Simulation summary

## C2/RhAl(110) adsorption system (Al/Rh-terminated, 15.8 Al/nm² preadsorbed), 1.01 nm² surface supercell
optB88-vdW//rev-vdW-DF2 results
remark: the same calculation in rev-vdW-DF2 missed its lab check on clean surfaces; the surface itself rearranges
E_form using CH4 gas and H2 gas as references: 4.06 eV
coverage-induced change in adsorption energy from the clean surface (positive if weaker): 0.32 eV

## amorphous Ga2O3, O atom (bonded to 3 Ga; 2.66 Å from the defect) at an O vacancy holding one H (charge -1; as H on metal; the missing O was bonded to 3 Ga; nearest metals Ga at 1.7 Å, Ga at 1.9 Å, Ga at 2.1 Å, Ga at 3.1 Å and Ga at 3.3 Å)
HSE06 on r2SCAN geometries results
remark: such values missed their lab check; a learned potential made the glass; metals trap two of the electrons; includes a lasting rearrangement of the glass
C_Q(¹⁷O): 6.53 MHz

## 4H-carborundum, Ga-for-Si substitution adjacent to a Si-on-C antisite, 4H polytype, charge 0, spin 1/2, on the hexagonal site of Si and the quasi-cubic site of C, about Cs symmetry, nucleus: C with 3 Si at 1.86 to 1.87 Å and 1 Ga at 1.96 Å, 3.21 Å from the atom with the most spin, mean of 2 alike
HSE06 hybrid DFT results
smallest-magnitude principal value of the ¹³C hyperfine tensor: 4.14 MHz
intermediate-magnitude principal value of the ¹³C hyperfine tensor: 4.25 MHz
¹³C hyperfine tensor eigenvalue with the largest absolute value: 27.3 MHz
part of the ¹³C hyperfine constant a_iso due to core-electron spin polarization: -8.32 MHz

## one N2 molecule on free-standing monolayer h-BN with a divacancy, in its physisorption well
r2SCAN+rVV10 results
remark: the molecule can also react with the sheet
centre-of-mass distance to the sheet's mid-plane: 3.09 Å
COM-to-defect-center distance projected onto the sheet plane: 0.40 Å
acute angle of the molecular axis to the layer normal: 84 degrees
q_Bader(molecule): -0.01 e
shortest distance from the molecule's N to the sheet's N: 3.28 Å
nearest N–B distance (N in the molecule, B in the sheet): 3.48 Å

## diffusion of the pair of substitutional S and a vacancy on Si sites along the coincidence interface of tetragonal WSi2(110) with N-terminated TiN(111), 4:9 supercell match, relative rotation 0.2°, with the strain (1.2% and 0.4%) applied to TiN
RPBE results
remark: the same calculation in r2SCAN missed its lab check; an idealized interface
energy barrier to migration along [-111]: 2.14 eV
in-plane diffusion barrier normal to [-111]: 2.14 eV
excess migration barrier over bulk for the easiest direction: 0.97 eV
migration barrier in the easiest direction minus the bulk's, plus the segregation energy: -0.57 eV

## NbC (columbium carbide) (Fm-3m), La diffusion via vacancies, Nb-site species + V_Nb pair, chemical-potential range cut off by elemental precipitation or spontaneous vacancies, stability against other compounds not imposed
r2SCAN meta-GGA results
remark: this method missed its lab check; may not be converged with the cell's size; an upper bound; diffusion in real samples may be far faster
activation energy of diffusion with equilibrium vacancies, Nb-rich: 6.89 eV
activation energy of diffusion with equilibrium vacancies, C-rich: 6.82 eV

## the reaction CHCHCHC* → CCHCHC* + H* on Al-terminated Ni2Al3(10-11)
RPBE//rev-vdW-DF2 results
remark: not checked against measurements
reaction energy with each species adsorbed separately: 0.46 eV

## wurtzite ZnO alloyed with Ca at 41.7% of the cation sites, 0 GPa, one Zn28Ca20O48 quasirandom supercell, spatially uniform +P to −P switching through P6_3/mmc
GGA-PBEsol results
remark: the same calculation in r2SCAN+rVV10 missed its lab check; real films switch at far lower fields
intrinsic E_c from the steepest slope of the path (forward): 5.3 MV/cm
backward-switching intrinsic E_c, from the steepest gradient of the energy–polarization path: 7.6 MV/cm

## Al2Sc (Fd-3m), free-standing 0.5 nm thick (100) film, 5 atomic layers, both faces Al-terminated
PBEsol on rescaled r2SCAN geometries results
remark: this method missed its lab check on elements' work functions
work function Φ: 4.33 eV

## aluminum (111) (clean starting surface, added oxygen coverage 7.3 nm⁻²), recoil ejection of AlO from the surface, 11.66 eV outward recoil normal to the surface applied to all of AlO including shared ligands, one trajectory, 8 Al-Al, 1 Al-O, 2 O-Al bonds to the surface, Al 0.70 Å below the highest atom, A = 0.83 nm², T = 0 K
r2SCAN molecular dynamics results
ΔE_pot at 7.49 fs: 0.92 eV
ΔE_pot at 15.02 fs: 2.09 eV
ΔE_pot at 22.64 fs: 3.33 eV
ΔE_pot at 32.08 fs: 4.73 eV
ΔE_pot at 43.81 fs: 5.70 eV
ΔE_pot at 56.53 fs: 6.27 eV

## GaN (gallium mononitride), B-for-Ga substitution adjacent to a Cd-for-Ga substitution, charge 0, spin 1/2, about C1 symmetry, nucleus: Ga with 4 N at 1.91 to 2.04 Å, 2.04 Å from the atom with the most spin
HSE06 hybrid DFT results
remark: the isotropic part lacks core polarization
⁶⁹Ga principal hyperfine coupling constant (smallest in magnitude): -75.1 MHz
gallium-69 hyperfine parameter along the principal axis of second-strongest coupling: -78.4 MHz
gallium-69 hyperfine parameter along the principal axis of strongest coupling: -81.9 MHz

## a free-standing (101) film of 6 cation layers cut from tetragonal (P42/nmc) ZrO2, indexed on a 3.6 × 3.6 × 5.2 Å cell, with 2 H2O taken up on each face, doped with 2 Gd for Zr and 1 O vacancy per 45 Å² cell, dopants in the second cation layer
r2SCAN on r2SCAN+rVV10 geometries results
remark: the same calculation in r2SCAN+rVV10 missed its lab check; includes a lasting rearrangement of the host
dopant segregation energy ΔE_seg from the slab centre (negative when favoured): -0.257 eV per Gd

## β-Si3N4(0001) with 6.0 NH2 and 6.0 NH per nm², then modified (NH2 replaced by Br: 0.7 per nm²), recoil ejection of SiBr from the surface, entire SiBr fragment knocked perpendicularly away from the surface, initially held by 3 Si–N bonds with its Si atom 2.30 Å lower than the highest atom, lateral cell area 1.50 nm², 0 K
RPBE on r2SCAN geometries results
remark: not checked against measurements
ΔE for removal of neutral SiBr to infinity (all atoms frozen): 11.27 eV

## the gas-phase ligand exchange PtH(MeCp)(CH3)2 + BH3 → PtH2(MeCp)(CH3) + BH2CH3
PBE0-D3(BJ)//ωB97X-D3(BJ) results
remark: not checked against measurements
ΔH_rxn at 298 K: -80.6 kJ mol⁻¹

## heavily doped SiGe (F-43m) with 3.12% substitution of Si by Mn ([Mn] = 7.3×10²⁰ cm⁻³), long-range-ordered alloy, regularly spaced neutral dopants, constrained to the pristine r2SCAN cell, no SO coupling
HSE06 on r2SCAN geometries results
remark: not checked against measurements; the valence band edge is ill-defined
mean energy of the second-lowest minority-spin Mn d level in the conduction band relative to the VBM: 3.40 eV
bottom of the second-lowest minority-spin Mn d level in the conduction band above the valence band edge: 3.35 eV
E_top of the second-lowest minority-spin Mn-d resonance in the conduction band, relative to the valence-band maximum: 3.52 eV
electron occupancy of the next-to-lowest minority-spin Mn d level lying in the conduction band: 0.0 %
Mn character of the second-lowest minority-spin Mn-d level in the CB: 30 %

## gaseous SiMe2(NEtMe), name: (ethylmethylamido)dimethylsilicon
binary-encounter-Bethe (BEB) theory on G0W0 levels//ωB97X-D3(BJ) results
remark: not checked against measurements
incident electron energy at maximum ionization cross section: 70 eV

## gaseous Sc(SMe)3, name: tris(methanethiolato)scandium
binary-encounter-Bethe (BEB) theory on G0W0 levels//ωB97X-D3(BJ) results
remark: not checked against measurements
70 eV total electron ionisation (EI) cross-section: 25.9 Å²
100 eV total electron ionisation (EI) cross-section: 24.4 Å²
200 eV total electron ionisation (EI) cross-section: 18.5 Å²
500 eV total electron ionisation (EI) cross-section: 10.5 Å²
1000 eV total electron ionisation (EI) cross-section: 6.29 Å²

## ferroelectric orthorhombic hafnium(IV) oxide, F-for-O substitution adjacent to a La-for-Hf substitution, charge -1, spin 1/2, on the O site with 3 Hf at a mean 2.10 Å, about C1 symmetry, nucleus: Hf with 7 O at 2.05 to 2.25 Å, 3.14 Å from the atom with the most spin
HSE06 hybrid DFT results
remark: hardly checked against measurements for such a metal; this charge is never the stable one; the electron may be partly the host's own; the orbital term is left out, and may be large; the isotropic part lacks core polarization
Hf-177 isotropic HFCC: 0.62 MHz
¹⁷⁷Hf dipolar HFC A_dip (A∥ = A_iso + 2A_dip): 8.51 MHz

## gas-phase dissociative ionization e⁻ + Te(NEt2)(OH) → Te(NEt2)⁺ + OH + 2 e⁻
ωB97M-V//ωB97X-D3(BJ) results
remark: not checked against measurements; a ground state's spin is unsure; spin-contaminated
thermochemical threshold E_th(0 K): 10.04 eV

## prereaction complex for the insertion Al(CH3)2Cl(g) + GeH2(g) → Al(GeH2Cl)(CH3)2(g), multiplicity = 1
PBE0-D3(BJ)//ωB97X-D3(BJ) results
remark: not checked against measurements
enthalpy at 298 K with respect to the infinitely separated reactants: -121.5 kJ mol⁻¹

## non-polar orthorhombic (Pbcn) HfO2 with Ba on 6.25% of the cation sites and W on 6.25% of the cation sites, stress-free, one quasi-random Hf28Ba2W2O64 cell
GGA-PBEsol results
remark: not checked against measurements
energy relative to the polar orthorhombic Pca2_1 phase: 8.7 meV per formula unit

## Mo in place of Al at the Σ11 (113)[1-10] symmetric tilt boundary of an L1_2 Al3Sc bicrystal, solute coverage of one atom per 1.11 nm²
RPBE results
remark: not checked against measurements
Δ(2γ_int) per solute atom in the Rice-Wang model, solute at its most stable site on either fracture surface (negative = embrittling): 0.26 eV

## amorphous In-Ga-Zn oxide (In:Ga:Zn = 1:1:2), In atom (neighbours O at 2.07, 2.12, 2.12, 2.18 and 2.18 Å; nearest metal Zn at 2.91 Å; 4.66 Å from the defect) at an O vacancy with one H 3.4 Å away (charge 0; as H on metal; the missing O was bonded to 1 Ga and 3 Zn; the metals nearest to the vacant site are Zn at 1.8 Å, Ga at 1.8 Å, Zn at 2.9 Å, Zn at 3.4 Å and Zn at 3.4 Å)
HSE06 on r2SCAN geometries results
remark: a learned potential made the glass; this form is never the stable one in HSE06
local s spin magnetization inside the PAW sphere: 0.002 electrons
p-orbital spin population in the atom's PAW sphere: 0.001 electrons
d-projected spin population within the atomic PAW sphere: 0.001 electrons

## alpha-NbO2 (I41/a), interstitial Li
DD-RSH-CAM results
closest lithium–oxygen distance, charge state +1: 1.81 Å
closest lithium–oxygen distance, charge state 0: 1.81 Å